Calculated properties

* dried non-crystalline SiO₂ with strained, surface-exposed Si and free OH at an areal density of 1.4 nm⁻², Si atom (bonded to 4 O) of intact adsorbed Si(OEt)4, adsorbate coverage of 0.69 per nm²: PBEsol ΔSCF on r2SCAN+rVV10 geometries (remark: not checked against measurements; one small patch, and a learned potential made the glass; the surface is metastable, as it has a lower form; at best metastable, as a reacted form is lower) core-level Si 2p3/2 binding-energy shift (relative to Si bonded to 4 O in gaseous Si(OEt)4) 1.43 eV
* bare Ru(0001) surface, surface Ru atom (bonded to 9 Ru, and to Zn of the adsorbate; 0.1 Å above the adsorbate-free surface's top heavy atom; one of 2 alike) beside intact adsorbed ZnMe2, adsorbate coverage of 0.99 per nm²: r2SCAN ΔSCF on r2SCAN+rVV10 geometries (remark: its lab check passed, but had no case like this; at best metastable, as a reacted form is lower) Ru 3d5/2 core-level binding energy (CLBE, Fermi-level reference, aligned to one measured peak) 279.72 eV, ruthenium 3d5/2 core-electron binding energy shift (ΔCEBE) from the same level in the substrate -0.28 eV, ΔBE_initial(Ru 3d5/2) vs. substrate peak -0.24 eV, relaxation contribution to the Ru 3d5/2 chemical shift with respect to the substrate peak -0.04 eV
* SiI₂OCH₃(ads) → CH₃O(ads) + SiI₂(ads) on ZrSi₂(021) (Si termination, axis order c < a < b): RPBE//rev-vdW-DF2 (remark: a lower path, on which other bonds change too, may exist) activation energy from the adsorbed reactant 1.03 eV
* Ge/Ce co-substituted Pca2₁ Hf₀.₅Zr₀.₅O₂ (Ge on 6.25% of cation sites, Ce on 6.25% of cation sites), cell and ions relaxed to zero stress, single Hf₁₄Zr₁₄Ge₂Ce₂O₆₄ SQS cell, single-domain state, 1 along the long axis, 3 along P measured from the fluorite phase: r2SCAN (remark: not checked against measurements) thin-film piezoelectric coefficient d33,f along c, substrate-clamped -4.85 pm/V
* the gas-phase ligand exchange TaHF4 + SiH4 → TaH2F3 + SiH3F: ωB97X-D3(BJ) entropy change from separated reactants to the transition state on the singlet potential energy surface at 298 K and 1 bar -142.9 J/(mol K), ΔZPE‡ (singlet, relative to separated reactants) 8.2 kJ mol⁻¹
* bare Ta(110), ordered monolayer of the sulfonic acid C4H10O3S (R-SO3H → RSO3* + ½ H2, R = butyl), 5.21 molecules per nm², 2 per cell: rev-vdW-DF2 (remark: this kind of calculation missed its lab check) monolayer thickness (top atom of the uncoated surface to top atom of the molecules, excluding H) 7.6 Å
* P-4m2 phase of GaAlAs₂ with selenium substituted for 3.12% of its arsenic atoms (6.8×10²⁰ dopants per cm³), ordered alloy, neutral dopants in a periodic supercell, undoped r2SCAN lattice parameters, without SOC: HSE06 on r2SCAN geometries (remark: this method missed its lab check) calculated change in Eg on adding as many electrons to the undoped host in jellium -0.018 eV
* α-GaN, magnesium-cadmium pair (MgGa–CdGa), spin magnetic moments of 1 and 0 μB in charge states -1 and -2, respectively: r2SCAN (remark: the pair isn't bound at some charges; such values missed their lab check) emission FWHM at 0 K for electron capture in charge state -1 0.35 eV, emission linewidth at 0 K for hole capture by the -2 charge state 0.29 eV